{"formula": "CuTaVO6", "sg": "P21/c", "xc": "r²SCAN", "net spin moment [μ_B/atom]": 0.00}
{"formula": "Pd2S", "sg": "Pn-3m, no. 224", "xc": "r²SCAN", "net spin moment [μ_B/atom]": 0.00}
{"formula": "Co3ScO6", "sg": "C2/m, no. 12", "xc": "r²SCAN", "net spin moment [μ_B/atom]": 0.00}
{"formula": "MgPdCu2H4", "sg": "I-42m, no. 121", "xc": "HSE06", "net spin moment [μ_B/atom]": 0.00}
{"formula": "Ga2Al2Sb3As", "sg": "P-4m2, no. 115", "xc": "r2SCANh", "net spin moment [μ_B/atom]": 0.00}
{"formula": "MgSnN2", "sg": "P-4m2, no. 115", "xc": "r2SCAN+rVV10", "net spin moment [μ_B/atom]": 0.00}
{"formula": "KCuO", "sg": "Cmcm, no. 63", "xc": "r2SCAN+U", "net spin moment [μ_B/atom]": 0.00}
{"formula": "NiPtO3", "sg": "R3c", "xc": "r2SCAN+U", "net spin moment [μ_B/atom]": 0.00}